Calculated properties

- NbCoP (Pnma): DFT-r2SCAN crystal density 7.99 g/cc, energy relative to competing phases -61 meV per atom, atomization energy per atom 5.73 eV/atom, electronic DOS g(E_F) 0.44 per eV per atom